Calculated properties

With PBE+D3(BJ), we obtain for Cr2O3S3 [Cmm2] a ρ of 2.081 g cm⁻³, a ⟨d$_{NN}$⟩ of 1.831 angstrom, a unit-cell edge length a of 6.189 angstrom, a lattice parameter b of 9.436 angstrom, a unit cell dimension c of 6.782 angstrom and an average Cr-site bond length (first coordination sphere) of 2.010 angstrom.
Calculations on ZrSiC$_2$ [R3m] with GGA-PBE yield a formation energy of 0.00 eV/atom.